Computed values

Formula; Case; Theory; Remark; Result
the aqueous cleavage of the Si-N bond of Si(NH2)3-NHSiH3 (a cluster model of silicon nitride) by HF2⁻ with NH4⁺; 3 further explicit waters, etchant at 1 mol/L, its parts already together, associative path; PBE0-D3(BJ)/SMD//B3LYP-D4; "this method missed its lab check; the change with temperature is unreliable; probably overstates the barrier, as another protonated group would leave first; ωB97M-V's Si-N barriers are far below those from measured etch rates"; common logarithm of the transition-state theory (TST) rate per bond per second with 1 molar pre-associated etchant at 80 °C 7.0
Si–O bond-breaking reaction of the SiO2 model cluster Si(OH)3-OSiH3 with HF and H3PO4 in water; 3 further explicit waters, etchant at 1 mol/L, its parts already together, associative path; LC-ωPBE-D3(BJ)/SMD//B3LYP-D4; "this method missed its lab check; the change with temperature is unreliable"; "common logarithm of the transition-state theory (TST) rate per bond per second with 1 molar pre-associated etchant at 80 °C 3.2; common logarithm of the transition-state theory (TST) rate per bond per second with 1 molar pre-associated etchant at 160 °C 2.9"
HF-mediated hydrolytic cleavage of the Si–Si bond of the silicon model cluster SiH2(SiH3)-SiH3 in water; 3 further explicit waters, etchant at 1 mol/L, direct path with no adduct; LC-ωPBE-D3(BJ)/SMD//B3LYP-D4; "this method missed its lab check; the change with temperature is unreliable"; log10 of the Eyring rate constant per bond (s⁻¹) at 80 °C and 1 M etchant -10.8
aqueous cleavage of the Al-N bond of [Al(OH)3-NH2]⁻ (a cluster model of AlN in an alkali) by acid hydrolysis with H3O⁺; 3 further explicit waters, etchant at 1 mol/L, hydrolysis; PBE0-D3(BJ)/SMD//B3LYP-D4; "this method missed its lab check; the change with temperature is unreliable; the metal has fewer neighbors than in many solids, so may react far more easily than its film; the metal may hold too few waters; ωB97M-V's barriers on metals are below measured ones"; "log10 of the Eyring rate constant per bond (s⁻¹) at 80 °C and 1 M etchant 9.1; log10 of the Eyring rate constant per bond (s⁻¹) at 160 °C and 1 M etchant 10.0"
reaction [In(OH)3–NH2]⁻(aq) + HF2⁻(aq) (In–N cleavage, cluster model of InN in base); 3 further explicit waters, etchant at 1 mol/L, a path on which the metal first binds the new group; LC-ωPBE-D3(BJ)/SMD//B3LYP-D4; "this method missed its lab check; the change with temperature is unreliable; continuum solvation is poor at so high a charge; the metal has fewer neighbors than in many solids, so may react far more easily than its film; the metal may hold too few waters; ωB97M-V's barriers on metals are below measured ones"; log10 of the Eyring rate constant per bond (s⁻¹) at 80 °C and 1 M etchant 8.2
Si–Si bond rupture in aqueous medium with F⁻ as the etching species (silicon represented by the cluster Si(OH)3–SiH3); no further explicit waters, etchant at 1 mol/L, associative path; DLPNO-CCSD(T)/CBS//B3LYP-D4 plus ωB97M-V/SMD solvation; "this method missed its lab check; the change with temperature is unreliable; with so few waters the separated reactants lie too high, so the etchant seems too reactive"; log10 of the Eyring rate constant per bond (s⁻¹) at 80 °C and 1 M etchant 9.6
Zr–N bond cleavage in ZrF3-NHZr(OH)3 (a cluster model of an oxidized zirconium nitride surface) by OH⁻ in aqueous solution; 3 further explicit waters, etchant at 1 mol/L, hydrolysis; LC-ωPBE-D3(BJ)/SMD//B3LYP-D4; "this method missed its lab check; the change with temperature is unreliable; the metal has fewer neighbors than in many solids, so may react far more easily than its film; the metal may hold too few waters; ωB97M-V's barriers on metals are below measured ones; forms with a further bridge, which can be much lower, were left out"; log10 of the Eyring rate constant per bond (s⁻¹) at 80 °C and 1 M etchant 6.2
the aqueous cleavage of the Si-C bond of SiF3-CH2SiH3 (a cluster model of SiC or SiCO) by water; 3 further explicit waters, in pure water, associative path; PBE0-D3(BJ)/SMD//B3LYP-D4; "this method missed its lab check; the change with temperature is unreliable"; "log10 of the pseudo-first-order Eyring rate constant per bond in s⁻¹ at 80 °C in pure water -10.1; log10 of the pseudo-first-order Eyring rate constant per bond in s⁻¹ at 160 °C in pure water -7.4"
the aqueous cleavage of the Si-H bond of Si(OSiH3)3-H (a cluster model of silicon's native oxide) by NH2O⁻; 3 further explicit waters, etchant at 1 mol/L, associative path; PBE0-D3(BJ)/SMD//B3LYP-D4; "this method missed its lab check; the change with temperature is unreliable"; log10 of the Eyring rate constant per bond (s⁻¹) at 80 °C and 1 M etchant 4.4
aqueous cleavage of the Ge-Ge bond of Ge(OH)2-Ge on an edge of a ten-atom cage cut from germanium and capped with H, as on a (100) face (a cluster model of germanium) by HF; 3 further explicit waters, etchant at 1 mol/L, associative path; PBE0-D3(BJ)/SMD//B3LYP-D4; "this method missed its lab check; the change with temperature is unreliable; ωB97M-V's barriers for Ge and SiGe are far above those from measured etch rates"; log10 of the Eyring rate constant per bond (s⁻¹) at 80 °C and 1 M etchant -6.6
the aqueous cleavage of the Zr-N bond of Zr(OH)3-NH2 (a cluster model of the oxidised surface of a nitride of Zr) by OH⁻; 3 further explicit waters, etchant at 1 mol/L, hydrolysis; LC-ωPBE-D3(BJ)/SMD//B3LYP-D4; "this method missed its lab check; the change with temperature is unreliable; the metal has fewer neighbors than in many solids, so may react far more easily than its film; the metal may hold too few waters; ωB97M-V's barriers on metals are below measured ones"; log10 of the Eyring rate constant per bond (s⁻¹) at 80 °C and 1 M etchant 6.5
H3O⁺-mediated hydrolytic rupture of the Zr–N bond of the oxidized zirconium nitride surface model Zr(OH)3-NHZr(OH)3 in aqueous acid; 3 further explicit waters, etchant at 1 mol/L, hydrolysis; r²SCAN-D4/SMD//B3LYP-D4; "this method missed its lab check; the change with temperature is unreliable; rough, as its top isn't a saddle; the metal has fewer neighbors than in many solids, so may react far more easily than its film; the metal may hold too few waters; ωB97M-V's barriers on metals are below measured ones; forms with a further bridge, which can be much lower, were left out"; "log10 of the Eyring rate constant per bond (s⁻¹) at 80 °C and 1 M etchant 5.7; log10 of the Eyring rate constant per bond (s⁻¹) at 160 °C and 1 M etchant 7.1"
aqueous-phase oxidation of SiH2F-H at the Si-H bond by the HO2⁻ anion; 3 further explicit waters, etchant at 1 mol/L, multistep oxidation; DLPNO-CCSD(T)/CBS//B3LYP-D4 plus ωB97M-V/SMD solvation; "this method missed its lab check; the change with temperature is unreliable"; log10 of the Eyring rate constant per bond (s⁻¹) at 80 °C and 1 M etchant 4.9
aqueous cleavage of the Si-O bond of Si(OH)2-O in the ring Si(OH)2O(Si(OH)2O)3 (a cluster model of SiO2) by OH⁻; 3 further explicit waters, etchant at 1 mol/L, associative path; r²SCAN-D4/SMD//B3LYP-D4; "this method missed its lab check; the change with temperature is unreliable"; log10 of the Eyring rate constant per bond (s⁻¹) at 80 °C and 1 M etchant 4.4
water-induced Al–O bond scission in aqueous Al(OH)F(H2O)-OAl(OH)2(H2O) (a molecular model of Al2O3); 3 further explicit waters, in pure water, hydrolysis; r²SCAN-D4/SMD//B3LYP-D4; "this method missed its lab check; the change with temperature is unreliable; the metal has fewer neighbors than in many solids, so may react far more easily than its film; the metal may hold too few waters; ωB97M-V's barriers on metals are below measured ones; forms with a further bridge, which can be much lower, were left out"; "log10 of the pseudo-first-order Eyring rate constant per bond in s⁻¹ at 80 °C in pure water 7.6; log10 of the pseudo-first-order Eyring rate constant per bond in s⁻¹ at 160 °C in pure water 8.5"
splitting of the silicon–fluorine bond of SiH(SiH3)2–F (a cluster mimicking silicon etched with a halogen) by OH⁻ in water; 3 further explicit waters, etchant at 1 mol/L, associative path; r²SCAN-D4/SMD//B3LYP-D4; "this method missed its lab check; the change with temperature is unreliable; rough, as its top isn't a saddle"; log10 of the Eyring rate constant per bond (s⁻¹) at 80 °C and 1 M etchant 6.5
the aqueous cleavage of the Si-O bond of Si(OSiH3)2(OH)-OSiH3 (a cluster model of SiO2) by OH⁻; 3 further explicit waters, etchant at 1 mol/L, associative path; DLPNO-CCSD(T)/CBS//B3LYP-D4 plus ωB97M-V/SMD solvation; "this method missed its lab check; the change with temperature is unreliable"; log10 of the Eyring rate constant per bond (s⁻¹) at 80 °C and 1 M etchant 0.6
water-induced In–As bond scission in aqueous In(OH)2(H2O)-AsH2 (a molecular model of InAs); 3 further explicit waters, in pure water, hydrolysis; LC-ωPBE-D3(BJ)/SMD//B3LYP-D4; "this method missed its lab check; the change with temperature is unreliable; the metal has fewer neighbors than in many solids, so may react far more easily than its film; the metal may hold too few waters; ωB97M-V's barriers on metals are below measured ones"; "log10 of the pseudo-first-order Eyring rate constant per bond in s⁻¹ at 80 °C in pure water -0.4; log10 of the pseudo-first-order Eyring rate constant per bond in s⁻¹ at 160 °C in pure water 0.2"
Si-O bond-breaking step in wet etching of low-k SiCOH (modeled by the Si(CH3)2F-OSiH3 cluster) by aqueous HF2⁻; 3 further explicit waters, etchant at 1 mol/L, associative path; r²SCAN-D4/SMD//B3LYP-D4; "this method missed its lab check; the change with temperature is unreliable"; log10 of the Eyring rate constant per bond (s⁻¹) at 80 °C and 1 M etchant 2.9
the aqueous oxidation of the Si-H bond of Si(OSiH3)3-H (a cluster model of silicon's native oxide) by H2O2; 3 further explicit waters, etchant at 1 mol/L, multistep oxidation; r²SCAN-D4/SMD//B3LYP-D4; "this method missed its lab check; the change with temperature is unreliable"; log10 of the Eyring rate constant per bond (s⁻¹) at 80 °C and 1 M etchant 0.8
breaking of the Si-O bond in Si(OH)3-OH with HF2⁻ as the aqueous etching species; 3 further explicit waters, etchant at 1 mol/L, associative path; PBE0-D3(BJ)/SMD//B3LYP-D4; "this method missed its lab check; the change with temperature is unreliable"; log10 of the Eyring rate constant per bond (s⁻¹) at 80 °C and 1 M etchant 3.5
aqueous cleavage of the Si-O bond of Si(CH3)2-O in the ring Si(CH3)2O(SiH2O)2 (a cluster model of a low-k organosilicate) by water (helped by H3PO4); 3 further explicit waters, etchant at 1 mol/L, direct path with no adduct; LC-ωPBE-D3(BJ)/SMD//B3LYP-D4; "this method missed its lab check; the change with temperature is unreliable"; "log10 of the Eyring rate constant per bond (s⁻¹) at 80 °C and 1 M etchant -2.1; log10 of the Eyring rate constant per bond (s⁻¹) at 160 °C and 1 M etchant -1.2"
aqueous Hf-O scission with the HF/H3O⁺ pair as the etchant (Hf(OH)3-OHf(OH)3 cluster for HfO2); 3 further explicit waters, etchant at 1 mol/L, its parts already together, a path on which the metal first binds the new group; ωB97M-V/C-PCM//B3LYP-D4; "this method missed its lab check; the change with temperature is unreliable; the metal has fewer neighbors than in many solids, so may react far more easily than its film; the metal may hold too few waters; ωB97M-V's barriers on metals are below measured ones; forms with a further bridge, which can be much lower, were left out"; common logarithm of the transition-state theory (TST) rate per bond per second with 1 molar pre-associated etchant at 80 °C 0.2
breaking of the Al-O bond in a cluster model of Al2O3, AlF2(H2O)-OAl(OH)2(H2O), on reaction with HCl in the aqueous phase; 3 further explicit waters, etchant at 1 mol/L, its parts already together, a path on which the metal first binds the new group; PBE0-D3(BJ)/SMD//B3LYP-D4; "this method missed its lab check; the change with temperature is unreliable; the metal has fewer neighbors than in many solids, so may react far more easily than its film; the metal may hold too few waters; ωB97M-V's barriers on metals are below measured ones; forms with a further bridge, which can be much lower, were left out"; common logarithm of the transition-state theory (TST) rate per bond per second with 1 molar pre-associated etchant at 80 °C 5.3